{"formula": "RaTaNbSe₄", "sg": "Pbcm, no. 57", "xc": "strained cells' stresses (r2SCAN)", "longitudinal elastic constant c_l (input to AMSET) [GPa]": 108}